[r2SCAN] MnPt6Zn5(0 1 0) surface (space group Cmmm, No. 65), 12.0 Å film (remark: not the ground state): D(E) averaged from about 0.2 eV below to about 0.2 eV above E_F = 0.294 states/eV per atom, spin polarisation of the electronic states near the Fermi level = -8.67 %, largest single-site spin moment (m_max) = 4.094 μB